First-principles data

gallium zinc oxide (amorphous, 1 Ga per 1 Zn), Ga atom (bonded to 4 O; 3.62 Å from the defect) at an O vacancy (charge +2; the missing O was bonded to 2 Ga and 1 Zn; nearest metals Ga at 1.7 Å, Ga at 2.0 Å, Zn at 2.3 Å, Ga at 2.6 Å and Ga at 2.7 Å) by DFT-r2SCAN (remark: such values missed their lab check; a learned potential made the glass) => ⁷¹Ga quadrupolar coupling constant C_Q -14.4 MHz, electric field gradient asymmetry parameter 0.34